First-principles data

L12 Pd$_{3}$Fe, Fe$_\text{Pd}^{0}$ defect, periodic cell with 32 atoms | PBEsol | average outward displacement of the defect's nearest neighbors -0.032 Å | largest host-atom relaxation distance 0.046 Å